Computed values

With PBEsol, we obtain for the (100) surface of TiTa [Cmmm] (9.7 Å film) a mean nearest-neighbour distance of 2.737 Å, a film thickness t from the outermost nuclear positions of 7.892 Å and a minimum atomic pair distance r$_{min}$ of 2.701 Å.
With r²SCAN, we obtain for a (100) slab of As2 In3 Sb1 [I$\bar{4}$m2, tetragonal] (6.6 Å film) a mean nearest-neighbour distance of 2.680 Å, a film thickness t from the outermost nuclear positions of 5.186 Å and a minimum atomic pair distance r$_{min}$ of 2.642 Å.
Calculations on a (11$\bar{2}$0) slab of Mo1 P3 Ta1 W1 [P3m1, trigonal] (6.5 Å film) with PBEsol yield a mean nearest-neighbour distance of 2.405 Å, a film thickness t from the outermost nuclear positions of 5.154 Å and a minimum atomic pair distance r$_{min}$ of 2.347 Å.
Calculations on a (11$\bar{2}$0) slab of ilmenite-type potassium metaantimonate (8.2 Å film) with PBE yield a mean nearest-neighbour distance of 2.108 Å, a film thickness t from the outermost nuclear positions of 8.136 Å and a minimum atomic pair distance r$_{min}$ of 1.868 Å.
Calculations on a (010) slab of m-hafnium oxide (7.8 Å film) with PBE yield a mean nearest-neighbour distance of 2.015 Å, a film thickness t from the outermost nuclear positions of 6.756 Å and a minimum atomic pair distance r$_{min}$ of 1.921 Å.
Calculations on a (001) slab of pyrite-type platinum dibismuthide [Pa$\bar{3}$, cubic] (13.4 Å film) with PBEsol yield a mean nearest-neighbour distance of 2.734 Å, a film thickness t from the outermost nuclear positions of 11.52 Å and a minimum atomic pair distance r$_{min}$ of 2.726 Å.
Calculations on a nanosheet of Ga3 In3 S3 Se2 Te1 with PBEsol yield a mean nearest-neighbour distance of 2.507 Å, a thickness between the outermost atoms of 5.141 Å, a cell length a of 6.656 Å, an average distance d$_{avg}$ from Se to the 3 nearest atoms of 2.468 Å and an average distance d$_{avg}$ from Te to the 3 nearest atoms of 2.653 Å.
With r²SCAN, we obtain for a (10$\bar{1}$0) slab of AcN (actinium nitride) [P6$_3$mc, hexagonal] (11.0 Å film) a mean nearest-neighbour distance of 2.431 Å, a film thickness t from the outermost nuclear positions of 8.692 Å and a minimum atomic pair distance r$_{min}$ of 2.287 Å.